Task: estimate the GFN1-xTB (tight binding) result for InAl4P5 (space group Imm2, No. 44).
Answer: lowest optical phonon at the zone centre (negative if imaginary) 62.14 cm⁻¹

Q: What does DFT-r2SCAN give for LiSnNO (space group R3m, No. 160)?
A: The density is 4.900 g/cm³, the mean distance to the nearest neighbour is 2.000 Å, the lattice constant a is 3.355 Å, the lattice constant c is 16.23 Å and the mean distance from the Sn site to its 4 nearest neighbours is 2.042 Å.

Task: estimate the DFT-PBEsol result for Ag3TiF7 (space group R3m, No. 160) (uniaxially strained by -2% along [11-20]).
Answer: energy relative to the unstrained cell 0.494 meV/atom and uniaxial stress, positive in tension -0.609 GPa

Task: estimate the MS0 result for dilithium cyanamide (Li2CN2) (space group R-3m, No. 166).
Answer: energy of formation -0.73 eV per atom

Task: estimate the DFT-PBEsol result for NbZrTa2N4 (space group Pmm2, No. 25).
Answer: resistivity at 300 K 23.5 μΩ cm

Q: What does DFT-PBEsol give for Na2BeGeSe3S (space group P1, No. 1) (+0.75% (001) biaxial strain)?
A: The lowest optical phonon at the zone centre (negative if imaginary) is 61.89 cm⁻¹, the mean electronic relative permittivity is 5.785 and the long-wavelength refractive index (mean over directions) is 2.405.

Q: What does mBEEF give for Cs2PdTe2 (space group Immm, No. 71)?
A: The calculated band gap is 1.11 eV.

As measured, unstrained LiInTe2 (chalcopyrite, I-42d) has a band gap of 1.46 eV.
Task: estimate the r2SCAN+rVV10 result for lithium indium ditelluride (LiInTe2) (space group P-3m1, No. 164) (uniaxially strained by +1.5% along [11-20]).
Answer: calculated smallest direct gap 1.213 eV

Q: What does MACE-MPA-0 (machine-learned potential) give for Ba2ZnCdSn2 (space group C2/m)?
A: The energy of formation is -0.53 eV per atom.

Task: estimate the DFT-PBEsol result for BaSrCaS3 (space group C2/m, No. 12).
Answer: mean electronic relative permittivity 5.073 and long-wavelength refractive index (mean over directions) 2.252

Task: estimate the MS-PBEl result for PbFe2S4 (space group I4/m).
Answer: net moment 0.00 μB per atom

Task: estimate the DFT-r2SCAN result for ZrTiNi2Ge4 (space group P4mm).
Answer: lattice constant a 3.747 Å, lattice constant c 8.733 Å, density 7.410 g/cm³, mean distance to the nearest neighbour 2.537 Å, shortest distance from Ti to its first shell of neighbours 2.740 Å and longest distance from Ti to its first shell of neighbours 2.844 Å

Task: estimate the RPA@r2SCAN result for Ga3AlN2As2 (space group P3m1, No. 156).
Answer: energy of formation -0.29 eV per atom

Q: What does HSE03 give for CaCu4In (space group F-43m)?
A: The volume is 16.1 Å³ per atom.

Q: What does optB88-vdW give for AuB4 (space group R-3m, No. 166) (remark: doubtful: it includes the strain energy of another functional's geometry)?
A: The energy of formation is 0.59 eV per atom.

Q: What does SevenNet-0 (machine-learned potential) give for SnSiC (space group P-3m1, No. 164) (uniaxially strained by -1.5% along [1-100])?
A: The energy relative to the unstrained cell is 0.724 meV/atom and the uniaxial stress, positive in tension is -0.773 GPa.

Task: estimate the DFT-r2SCAN result for Ga5Al2As4Sb3 (space group R3m).
Answer: lattice constant a 4.158 Å, lattice constant c 71.37 Å, density 4.977 g/cm³ and mean distance to the nearest neighbour 2.507 Å

Task: estimate the DFT-PBEsol result for NiAu2Zn (space group P4/mmm, No. 123).
Answer: bulk modulus 172 GPa

Task: estimate the DFT-PBEsol result for LuBiO3 (space group R-3) (at 8 GPa).
Answer: volume 13.6 Å³ per atom

Q: What does optB86b-vdW give for eta-AuSn4 (space group Ccce, No. 68)?
A: The calculated band gap is 0.00 eV.

Q: What does DFT-HSE06 give for LiSc2NbO6 (space group R3) (remark: without LO-TO splitting)?
A: The top optical phonon is 753 cm⁻¹.

Q: What does DFT-HSE06 give for K3NbSe4 (space group I-43m, No. 217)?
A: The mean electron mass is 0.94 electron masses.

Q: What does DFT-HSE06 give for Ba4SrAu2S7O (space group Cm, No. 8) (+1.5% (100) biaxial strain)?
A: The longest distance from Ba to its first shell of neighbours is 3.855 Å.

Q: What does DFT-PBEsol give for AuHg2GaTe4 (space group I-42m, No. 121) (remark: without LO-TO splitting)?
A: The top optical phonon is 188 cm⁻¹.